DFT results

According to r²SCAN, Mg replacing Si at a (011) twin boundary in NiSi (MnP-type) (3.01 solute atoms per nm²) (remark: the solute's site lies off the boundary plane) has a nearest-neighbor Mg-Ni distance (shortest) of 2.44 Å, a nearest-neighbor Mg-Si distance (shortest) of 2.72 Å, a net Bader charge of the Mg solute atom of 1.59 e and a Δδn (normal expansion, relative to clean GB) of 0.11 Å.